Compound & Space group & Case & Method & Remark & Result \\
\hline
BiInMg$_{2}$ & #59 & - & rev-vdW-DF2 & doubtful & density of states N(E) averaged over approximately E$_{F}$ ± 0.2 eV 0.431 states/eV per atom \\
GaNi$_{3}$Te$_{2}$ & - & point defect Sn$_{\mathrm{Ga}}$ in a sheet, 25% Sn doping & DFT-r2SCAN & - & thickness between the outermost atoms 5.010 angstrom; average distance from the impurity site to the 3 nearest atoms 2.403 angstrom; per-atom area change ΔA/A$_{0}$ 1.954 % \\
Cu$_{3}$Co$_{4}$ & #166 & - & DFT-PBEsol & - & E$_{f}$ 0.1 eV/atom \\
HfAgCuIn & F-43m & - & PET-OMAD-S (machine-learned potential) & - & longitudinal wave velocity of the polycrystalline aggregate 3.827 km s⁻¹; polycrystalline shear wave velocity 1.706 km s⁻¹; elastic Debye temperature θ$_{D}$ 221.7 K \\
NiGe (nickel germanide) & #129 & point defect Fe$_{\mathrm{Ni}}$, site fraction 1/16 & r²SCAN+rVV10 & doubtful: it includes the strain energy of another functional's geometry & substitution energy E$_{sub}$ 0.8 eV \\
Fe2Co5Ni3 & P3m1 & Mn substituting for Fe (next to 3 Co, 6 Fe and 3 Ni), 25% Mn & DFT-r2SCAN & - & density of states N(E) averaged over approximately E$_{F}$ ± 0.4 eV 0.908 states/eV per atom; electron spin polarization in an energy window around E$_{F}$ -63.80 %; net spin magnetization integrated over the cell 32.62 Bohr magnetons; maximum atom-resolved spin moment 3.063 Bohr magnetons \\
Co$_{2}$FeF$_{6}$ & #162 & point defect Al$_{\mathrm{Co}}$, site fraction 1/6 & DFT-HSE06 & doubtful: it relaxed to a cell whose proportions differ from the given one's by over 8% & density of states N(E) averaged over approximately E$_{F}$ ± 0.4 eV 0.154 states/eV per atom; electron spin polarization in an energy window around E$_{F}$ -99.91 %; net spin magnetization integrated over the cell 2 Bohr magnetons; maximum atom-resolved spin moment 3.595 Bohr magnetons \\
ZnTiN$_{2}$ (zinc titanium nitride) & #122 & neutral point defect F$_{\mathrm{i}}$, supercell of 40 atoms & DFT (LDA) & doubtful & net spin magnetization integrated over the cell 0.479 Bohr magnetons; maximum atom-resolved spin moment 0.060 Bohr magnetons \\
Mo$_{3}$TiTe$_{8}$ & #8 & neutral point defect Mo$_{\mathrm{Te}}$ (site 1 of 4), supercell of 24 atoms & DFT (LDA) & - & density of states N(E) averaged over approximately E$_{F}$ ± 0.4 eV 0.358 states/eV per atom \\
CuPt$_{3}$Sc$_{3}$Ge$_{2}$ & #189 & (10$\bar{1}$0) facet, 11.4 Å thick film & PET-MAD-S 1.6 (machine-learned potential) & - & surface energy γ 1.8 J/m2 \\
CoPrGe$_{3}$ & #107 & - & DFT-PBEsol & - & atomic volume 17 Å^3/atom \\
enargite-type copper thiophosphate & - & point defect Te$_{\mathrm{S}}$ (site 1 of 3), site fraction 1/16 & DFT-HSE06 & doubtful: it includes the strain energy of another functional's geometry & substitution energy E$_{sub}$ 1.1 eV \\
Ni3Sb & Pm-3n & - & AM05 & - & density of states N(E) averaged over approximately E$_{F}$ ± 0.4 eV 1.177 states/eV per atom \\
MnTl$_{2}$Cl$_{2}$Br$_{4}$ & #139 & (101) facet, 22.8 Å thick film & DFT-HSE06 & - & net spin moment 0.3 μB per atom \\
PtTa & #63 & - & DFT-r2SCAN & - & E$_{f}$ -0.6 eV/atom \\
Zn$_{3}$CdSe$_{3}$Te & #156 & (11$\bar{2}$0) facet, 6.2 Å thick film & DFT-HSE06 & - & average nearest-neighbour interatomic distance 2.473 angstrom; film thickness measured between the outermost atomic centers 5.095 angstrom; shortest interatomic distance 2.387 angstrom \\
MoWTa$_{2}$Se$_{8}$ & #1 & - & optB88-vdW & doubtful: the cells may differ in a second way, such as a distortion that only some of them made, so their differences needn't come from the stated change & density of states N(E) averaged over approximately E$_{F}$ ± 0.4 eV 0.510 states/eV per atom \\
Np$_{2}$NSb & #166 & (11$\bar{2}$0) facet, 6.7 Å thick film & PBEsol+SOC & - & net spin moment 1.7 μB per atom \\
Rh$_{2}$MnSc & #225 & - & DFT-PBEsol & - & elastic Debye temperature θ$_{D}$ 395.6 K \\
In$_{7}$Rh$_{4}$Y$_{3}$ & #2 & neutral point defect V$_{\mathrm{Rh}}$ (9-fold site), 28-atom supercell, referenced to the pure elements & optB88-vdW & doubtful: it includes the strain energy of another functional's geometry & formation enthalpy 0.6 eV \\
InNbO$_{4}$ (indium niobate) & #12 & point defect Lu$_{\mathrm{In}}$, site fraction 1/6 & DFT-HSE06 & doubtful: it includes the strain energy of another functional's geometry & substitution energy E$_{sub}$ -5.3 eV \\
Al$_{5}$CoTaTi$_{3}$ & #99 & neutral point defect V$_{\mathrm{Ta}}$, supercell of 40 atoms & DFT-PBEsol & - & mean outward NN displacement Δr around the defect -0.046 angstrom; maximum host-atom displacement 0.132 angstrom \\
Al$_{4}$Ru$_{5}$Ta & #123 & point defect Ir$_{\mathrm{Ru}}$ (next to 4 Al, 6 Ru and 4 Ta), site fraction 1/20 & HSEsol & - & density of states N(E) averaged over approximately E$_{F}$ ± 0.4 eV 0.346 states/eV per atom \\
Al$_{5}$RhRu$_{4}$ & #123 & point defect Fe$_{\mathrm{Ru}}$ (site 1 of 2), site fraction 1/16 & DFT-PBEsol & - & substitution energy E$_{sub}$ 0.7 eV \\